Simulation summary

Within PET-MAD, in a cluster expansion on structures that the potential relaxed and DFT didn't, HfSnO4 [Cmmm] (pair: Hf Sn) is found to have an ordering energy from an MLIP-based cluster expansion of 5 meV/atom.